Simulation summary

We ran PBEsol ΔSCF on r²SCAN+rVV10 geometries on a surface Ga atom (bonded to 3 As, and to O of the adsorbate; 0.6 Å below the adsorbate-free surface's top heavy atom) beside intact adsorbed H2O on bare In$_{0.5}$Ga$_{0.5}$As (110) substrate (coverage 0.69 per nm²) (remark: its lab check passed, but had no case like this; the alloy is an ordered stand-in; its calibration, in a metal, may not carry over) and found that its E$_B$(Ga 2p3/2) (adsorbate-free surface E$_{vac}$ = 0, calibrated to one experimental line) is 1121.78 eV. When a surface Ga atom (bonded to 3 N, and to F of the adsorbate; 0.1 Å above the adsorbate-free surface's top heavy atom; one of 2 alike) beside reacted SF6 (split into F3S (on N), F (on N) and 2 × F (on Ga)) on bare GaN(10-10) (coverage 1.01 per nm²) is calculated with PBEsol ΔSCF on r²SCAN+rVV10 geometries (remark: its lab check passed, but had no case like this; its calibration, in a metal, may not carry over; other products may be lower), the E$_B$(Ga 2p3/2) (adsorbate-free surface E$_{vac}$ = 0, calibrated to one experimental line) is 1121.88 eV. We ran RPBE ΔSCF on r²SCAN+rVV10 geometries on a Ga atom (in Cl2Ga; bonded to 2 Cl, and to 2 Ir of the surface) of reacted GaCl3 (split into Cl2Ga (on Ir) and Cl (on Ir)) on Ir(111) slab with a p(2×2) array of O adatoms in threefold fcc positions (¼ monolayer) (coverage 0.98 per nm²) (remark: its lab check passed, but had no case like this; its calibration, in a metal, may not carry over; other products may be lower) and found that its Ga 2p3/2 binding energy (referenced to the Fermi level, calibrated to one measured line) is 1116.74 eV. When a surface Ga atom (bonded to 3 O, and to F of the adsorbate; 0.1 Å below the adsorbate-free surface's top heavy atom) beside reacted hexafluorobutadiene (split into F (on Ga) and C4F5 (on Ga and O)) on clean β-Ga$_2$O$_3$(010) surface (coverage 0.73 per nm²) is calculated with PBEsol ΔSCF on r²SCAN+rVV10 geometries (remark: its lab check passed, but had no case like this; the surface is metastable, as it has a lower form; its calibration, in a metal, may not carry over; other products may be lower), the E$_B$(Ga 2p3/2) (adsorbate-free surface E$_{vac}$ = 0, calibrated to one experimental line) is 1122.98 eV.